Simulation summary

We ran PBEsol on tetragonal HfTiAgCu in No. 99 and found that its bulk elastic modulus is 137 GPa.
When orthorhombic ordered MoAs0.5P0.5 in No. 31 is calculated with PET-MAD-S 1.6 (machine-learned potential), the bulk elastic modulus is 172 GPa.
When orthorhombic ordered MgSe0.6Te0.4 in No. 44 is calculated with PET-OMAD-S (machine-learned potential), the bulk elastic modulus is 40 GPa.
We ran PBEsol on orthorhombic Nb2TiMo in No. 35 and found that its bulk elastic modulus is 178 GPa.
When monoclinic RbAgAu2Se2 in No. 12 is calculated with PBEsol, the bulk elastic modulus is 15 GPa.
We ran PBEsol on monoclinic Y6Sb3Te2Se in No. 12 and found that its bulk elastic modulus is 70 GPa.
When Ga5P3As2 in Cm is calculated with GFN1-xTB (tight binding), the bulk elastic modulus is 64 GPa.
We ran PBEsol on tetragonal Na3CuCl4 in No. 121 and found that its bulk elastic modulus is 23 GPa.
We ran HSE06 on rhombohedral Ba2ZnSi in No. 160 and found that its bulk elastic modulus is 21 GPa.
We ran r²SCAN on tetragonal ordered Mg0.5Hg0.5SiP2 in No. 82 and found that its bulk elastic modulus is 83 GPa.
When AgCuCdSiS4 in I-4 is calculated with Hartree-Fock (remark: doubtful: it relaxed to a cell whose proportions differ from the given one's by over 8%), the bulk elastic modulus is 48 GPa.
When monoclinic Ga4PN2Sb in No. 6 is calculated with PBEsol (remark: doubtful: it relaxed to a cell whose proportions differ from the given one's by over 8%), the bulk elastic modulus is 98 GPa.
When InAl7N5As3 in Pm is calculated with MACE-MPA-0 (machine-learned potential), the bulk elastic modulus is 118 GPa.
We ran PBEsol on Mg2TeO5 in Cmcm and found that its bulk elastic modulus is 124 GPa.
We ran PBEsol on ScZrAuZn in P4mm and found that its bulk elastic modulus is 113 GPa.
When rhombohedral ordered Ga0.8Al0.2P0.6As0.4 in No. 160 is calculated with GFN1-xTB (tight binding), the bulk elastic modulus is 65 GPa.
We ran PBEsol on tetragonal Cs5AgCl4 in No. 139 and found that its bulk elastic modulus is 12 GPa.
We ran PBEsol on tetragonal LiBaSF in No. 129 and found that its bulk elastic modulus is 49 GPa.
We ran HSE06 on tetragonal SrLa2InN in No. 123 and found that its bulk elastic modulus is 61 GPa.
We ran PET-OMAD-S (machine-learned potential) on cubic Ba2HfTaO6 in No. 225 and found that its bulk elastic modulus is 180 GPa.
In experiments on Ir (phase not stated), the bulk modulus is 355 GPa (measurement temperature between 1 and 300 K). When hexagonal close-packed Ir is calculated with r²SCAN, the bulk elastic modulus is 376 GPa.
When tetragonal NaBaP in No. 129 is calculated with PBEsol, the bulk elastic modulus is 35 GPa.
When hexagonal TaGeSe2 in No. 187 is calculated with PBEsol, the bulk elastic modulus is 73 GPa.
When monoclinic SnPbGe7Si in No. 8 is calculated with MACE-MPA-0 (machine-learned potential), the bulk elastic modulus is 57 GPa.
When orthorhombic NiIr3Co4 in No. 21 is calculated with PET-OMat-S (machine-learned potential), the bulk elastic modulus is 188 GPa.
We ran PET-OMat-S (machine-learned potential) on Zr5Cd in Cmmm and found that its bulk elastic modulus is 81 GPa.
We ran HSE06 on BaLaRu2Ge2 in P4mm and found that its bulk elastic modulus is 40 GPa.
We ran PET-MAD-S 1.6 (machine-learned potential) on Li3YSc2S3Te3 in P31m and found that its bulk elastic modulus is 43 GPa.
We ran PET-OMAD-S (machine-learned potential) on orthorhombic ordered Sn0.4Ge0.6 in No. 74 and found that its bulk elastic modulus is 51 GPa.
When monoclinic Hf2ZrSnSe4S4 in No. 12 is calculated with rVV10, the bulk elastic modulus is 36 GPa.
We ran PBEsol on O3-NaCoO2 in No. 166 and found that its bulk elastic modulus is 152 GPa.
When tetragonal La8AgAuAl2 in No. 139 is calculated with PET-OMat-S (machine-learned potential), the bulk elastic modulus is 26 GPa.